Crystal	Symmetry	System	Method	Remark	Result
amorphous Al2O3 with 7.2×10¹⁴ OH/cm²	-	tetrakis(dimethylamido)hafnium adsorbed on a full inhibitor layer of bis(dimethylamino)dimethylsilane (bound by SiMe2(NMe2)2 + H* → SiC4H12N* + C2H7N; 1.8 per nm²), less one molecule per cell,, 1.11 nm² cell	optB88-vdW//r²SCAN+rVV10	not checked against measurements; crowded by its periodic images; one patch of a glass that a learned potential made; the slab has a lower form	molecular adsorption energy (negative if bound) -1.71 eV
clean InP (110)	-	reaction Mg(C5H5)2(g) → MgC5H5* + C5H5* (dissociative adsorption; MgC5H5 goes to the P atom and C5H5 to the In atom) at two bonded surface atoms (bare In and bare P), 1.47 nm² cell	ωB97M-V//r²SCAN+rVV10	r2SCAN+rVV10 missed its lab check on barriers; a higher saddle may lie on the way; the saddle covers only part of the step; the saddle may be that of another motion	activation barrier (from the adsorbed state) 1.01 eV; transition-state energy (relative to the separated reactants) -0.28 eV; reverse barrier (from the adsorbed state) 0.77 eV; overall barrier (largest rise from any state to a later one) 1.01 eV
metallic silver	Fm-3m, No. 225	F–vacancy complex, vacancies in equilibrium, under 1 bar each of HF and H2, if no compound forms	DFT (r2SCAN)	not checked against measurements; it has a very soft mode at the vacancy, so its vibrations are rough	log10 of the solubility in F atoms per host atom (100 °C) -15.8; log10 of the solubility in F atoms per host atom (400 °C) -9.5; log10 of the solubility in F atoms per host atom (800 °C) -6.5
amorphous InGaZnO4 of low density (5.53 g/cm³)	-	O atom (bonded to 1 Ga and 2 Zn; 3.04 Å from the defect) at an O vacancy holding one H (charge -1; as H on metal; the missing O was bonded to 1 In, 1 Ga and 2 Zn; nearest metals Ga at 1.9 Å, Zn at 2.0 Å, In at 2.2 Å, Zn at 2.7 Å and Ga at 3.5 Å)	DFT (r2SCAN)	not checked against measurements; a learned potential made the glass; it may ionize in a larger cell; metals trap two of the electrons, and in HSE06 such forms are almost never as stable as charge +1; without the cell's charged background, about 0.2 eV higher per unit of positive charge; with the core hole its sign may differ	initial-state O 1s binding-energy shift (relative to its element's mean in the defect-free film) -0.05 eV; initial-state O 1s binding-energy shift (relative to the same atom without the defect) 0.08 eV
surface-hydroxylated hexagonal La2O3(0001) with a rearranged, OH-bearing structure, after replacement of 2.5 × 10¹⁴ OH/cm² with Br	-	reaction OH(surface) + 1/2 Br2(g) → Br(surface) + 1/2 O2(g) + 1/2 H2(g), 1.20 nm² cell	r²SCAN+rVV10	not checked against measurements; a rebuilt layer, which a real surface needn't reach	mean reaction energy (from zero up to this coverage) 0.70 eV
(111) surface of CdF2	-	reaction Cd(CH3COO)* + F* → Cd vacancy + CdF(CH3COO)(g) at a top Cd atom (originally bonded to 7 F), 1.50 nm² cell	HSE06-D3(BJ)//r²SCAN+rVV10	not checked against measurements	desorption energy of the etch product 4.24 eV
gaseous GeCl(NMe2)2	-	name: chlorobis(dimethylamido)germanium	ωB97M-V without VV10//ωB97X-D3(BJ)	-	dipole moment 2.60 D
CaSi	Cmcm	off-center Cl on Si's site	RPBE	not checked against measurements	formation energy relative to that of Cl's most stable site (extreme Ca-rich limit, where a native defect costs no energy) 0.00 eV; formation energy relative to that of Cl's most stable site (extreme Si-rich limit, where a native defect costs no energy) 0.71 eV; formation energy relative to that of Cl's most stable site (chemical potentials midway between their two extremes) 0.00 eV
SiHCl3 adsorbed on Si-terminated NbSi2(10-12)	-	-	optB88-vdW//rev-vdW-DF2	the same calculation in rev-vdW-DF2 missed its lab check on binding energies; some starts fell apart, so it may be short-lived	harmonic free energy of adsorption at 10 Pa (200 °C) 0.69 eV; harmonic free energy of adsorption at 10 Pa (300 °C) 0.92 eV; harmonic free energy of adsorption at 10 Pa (400 °C) 1.15 eV
Cl atom transfer from adsorbed Si2Cl6 to the Si-terminated CoSi2(111) surface, leaving SiCl2SiCl3*	-	-	harmonic transition-state theory on optB88-vdW//rev-vdW-DF2	the same calculation in rev-vdW-DF2 missed its lab check on barriers	log10 of the forward rate constant in s⁻¹ (200 °C) 2.7; log10 of the forward rate constant in s⁻¹ (300 °C) 4.4; log10 of the forward rate constant in s⁻¹ (400 °C) 5.6; log10 of the backward rate constant in s⁻¹ (300 °C, per site at unit coverages) -2.3; log10 of the reaction probability per collision from the gas (300 °C) -7.4
H-terminated Si(100)-(2×1), one H per dimer atom	-	etch step (*Si)Si(OH)3 + H2O(g) + NH3(g) → *SiH + NH3(g) + Si(OH)4(g) (H2O breaking the last Si-Si back bond, with NH3 as the proton's relay; once the site has reacted with 2 H2O), 1.18 nm² cell	transition-state theory on RPBE//r²SCAN+rVV10	r2SCAN+rVV10 missed its lab check on barriers	log10 of the rate constant of crossing the barrier in s⁻¹ (from the adsorbed state, 25 °C) -3.5; log10 of the rate constant of crossing the barrier in s⁻¹ (from the adsorbed state, 250 °C) 2.9; log10 of the rate constant of crossing the barrier in s⁻¹ (from the adsorbed state, 600 °C) 6.3
single gas-phase pair of neutral Na and Se atoms	-	lowest electronic state found, positive if the Se end is positive	scalar-relativistic r²SCAN	-	dipole moment (0.5 Å apart) 0.05 D; dipole moment (0.6 Å apart) -0.70 D; dipole moment (0.7 Å apart) -0.52 D; dipole moment (0.8 Å apart) -0.87 D; dipole moment (0.9 Å apart) -1.23 D; dipole moment (1 Å apart) -1.52 D
CHC(C)O* on Mo(321)	-	-	rev-vdW-DF2	-	shortest bond from adsorbate C to surface Mo 2.12 Å; shortest bond from adsorbate O to surface Mo 2.14 Å; longest C-C bond length within the adsorbate 1.44 Å; C-H bond length within the adsorbate 1.10 Å; C-O bond length within the adsorbate 1.41 Å
wurtzite aluminium nitride	P63mc, No. 186	vacancy-carbon pair (V_Al–C_N), in its lowest form at each charge	hybrid DFT (HSE06)	the pair may not be bound; its two charges lie on unlike sites or axes; not checked against measurements	transition level above valence band (-2/-3) 3.18 eV; pressure coefficient of the transition level's height above the valence band (-2/-3) 21 meV/GPa; pressure coefficient of the transition level's depth below the conduction band (-2/-3) 23 meV/GPa
sublimation 1/2 Ga2(OtBu)6(s) → GaC12H27O3(g)	-	molecular crystal, space group P-1, 1 formula unit per primitive cell, hypothetical packing copied from the In analogue, an ordered model of a disordered crystal	r²SCAN+rVV10//rev-vdW-DF2	the same calculation in rev-vdW-DF2 missed its lab check on differences between like compounds	static sublimation energy (no vibrations) 177.8 kJ/mol; sublimation enthalpy at 298 K 173.1 kJ/mol
gas-phase ion-pair formation e⁻ + GeEt → Ge⁻ + C2H5⁺ + e⁻	-	-	CCSD(T)//ωB97X-D3(BJ)	not checked against measurements	thermochemical threshold energy at 0 K 9.23 eV
O vacancy with added H near the interface of amorphous Al2O3 on β-Ga2O3(-201)	-	1.1 Å into the amorphous Al2O3 from interface 1	HISS	one site in one model; shallow levels aren't counted; the passivant doesn't stay bonded at the defect; a nearby site is lower; a lower state of another sort isn't counted	stable charge with the Fermi level at the VBM of β-Ga2O3 3 e; stable charge with the Fermi level at the CBM of β-Ga2O3 1 e
amorphous SiO2 with 4.1 OH per nm²	-	reaction O-H* + HfCl4 → O-HfCl3* + HCl at a full inhibitor layer of dichlorodimethylsilane (bound by SiMe2Cl2 + H* → SiC2H6Cl* + HCl; 2.8 per nm²), less one molecule per cell,, 1.45 nm² cell, gas at 10 Pa	transition-state theory on rev-vdW-DF2//r²SCAN+rVV10	not checked against measurements; one patch of a glass that a learned potential made; the slab has a lower form; with estimated vibrations	log10 of the net rate per site in s⁻¹, ignoring competing reactions (150 °C) 0.0; log10 of the net rate per site in s⁻¹, ignoring competing reactions (250 °C) -0.1; log10 of the net rate per site in s⁻¹, ignoring competing reactions (350 °C) -0.2
bare (110) surface of rutile TiO2	-	etch step *OH + *OH → *O + H2O(g) (H2O forming from OH and a neighbouring OH; once the site has reacted with 2 HBr), 1.15 nm² cell	HSE06-D3(BJ)//r²SCAN+rVV10	not checked against measurements; other bonds change too; sensitive to the slab's thickness; the initial surface may have a lower form	reaction energy (to the separated products, at the best site found) 1.64 eV
O_i in a-In-Ga-O (In:Ga = 2:1)	-	at a site where it rests at charge 0 as a peroxide ion, with O bonded to In at 2.12 Å, In at 2.19 Å, and O bonded to In at 2.22 Å, In at 2.25 Å, In at 2.35 Å, Fermi level at the conduction band minimum, against ½O2	HISS	a learned potential made the glass; not checked against measurements, and a related check on crystals missed; one site in one model	formation energy (charge 0) 0.72 eV; formation energy (charge -2) -1.63 eV
V–V pair (neutral atoms, isolated)	-	lowest electronic state found, spin-unrestricted	scalar-relativistic r²SCAN	-	net number of unpaired spins (1.2 Å apart) 0.00; net number of unpaired spins (1.3 Å apart) 2; net number of unpaired spins (1.4 Å apart) 2; net number of unpaired spins (1.5 Å apart) 2
amorphous multicomponent oxide with In, Ga and Zn cations in a mole ratio of 3:1:1	-	O atom (neighbours In at 2.15 Å (which has 5 O), In at 2.17 Å (4 O), In at 2.24 Å (5 O), In at 2.43 Å (7 O); 2.84 Å from the defect) at an O vacancy holding two H (charge 0; as two H on metals; the missing O was bonded to 3 In; nearest metals In at 2.0 Å, In at 2.2 Å, In at 2.5 Å, Zn at 2.6 Å and In at 3.6 Å)	LAK on r²SCAN geometries	such values missed their lab check; a learned potential made the glass; the sign means little, as η is near 1	quadrupole coupling C_Q of ¹⁷O 2.92 MHz; field-gradient asymmetry η 0.90
reaction Ni(dmap)* + O* → Ni(CH3N(CH3)CH2C(CH3)O)* + OH* on Ni(111)	-	dmap: 1-dimethylamino-2-propoxide	rev-vdW-DF2	-	C-H distance in the transition state (breaking bond) 1.53 Å; H-O distance in the transition state (forming bond) 1.10 Å; magnitude of the transition state's imaginary frequency (rigid slab) 768 cm-1; net Bader charge on the adsorbate in the transition state -0.58 e; zero-point correction to the forward barrier -0.18 eV
an O vacancy in amorphous In-Ga oxide (In:Ga = 1:1)	-	180-atom sample no. 1	DD-PBE0 + transition-state theory with r²SCAN prefactors	a learned potential made the glass; not checked against measurements	activation energy of the defect's diffusivity (charge +2, 100 to 400 °C) 1.53 eV; log10 of the diffusivity's Arrhenius prefactor in cm²/s (charge +2, 100 to 400 °C) -1.5